First-principles data

Calculations on a free-standing (001) film of 6 cation layers cut from tetragonal (P42/nmc) ZrO2 (indexed on a 3.6 × 3.6 × 5.2 Å cell, at -3% biaxial strain, bare) with r2SCAN+rVV10 (remark: not checked against measurements) yield an in-plane σ<sub>bulk</sub> parallel to the 4.93 Å cell edge at the same strain (σ > 0 in tension) of -19.19 GPa, an in-plane stress perpendicular to the 4.93 Å cell edge in the bulk crystal at the same strain (tensile positive) of -19.19 GPa, an absolute in-plane shear stress of the equally strained bulk along the 4.93 Å lattice vector of 0.05 GPa, a surface stress along the 4.93 Å cell edge (tensile positive) of 3.70 N/m, a surface stress f<sub>⊥</sub> (perpendicular to the 4.93 Å cell edge, positive for tension) of 3.71 N/m and an absolute in-plane shear surface stress parallel to the 4.93 Å cell edge of 5.64 N/m.